compound; symmetry; theory; result
cubic TaRh₃B; Pm-3m; PET-MAD-S 1.6 (machine-learned potential); "Hill-averaged shear modulus GH 89.33 GPa; Young's modulus (Voigt–Reuss–Hill average) 235.5 GPa; single-crystal elastic constant C11 432.8 GPa; single-crystal elastic constant C12 107.5 GPa; single-crystal elastic constant C44 58.41 GPa; Poisson's ratio (Hill) 0.318"
LuCo; Cmcm; MACE-MPA-0 (machine-learned potential); "Hill-averaged shear modulus GH 30.26 GPa; Young's modulus (Voigt–Reuss–Hill average) 80.54 GPa; Poisson's ratio (Hill) 0.331; polycrystalline longitudinal sound velocity 3.406 km s⁻¹; S-wave velocity of the polycrystalline material 1.712 km s⁻¹; Debye temperature from elastic constants 214.9 K"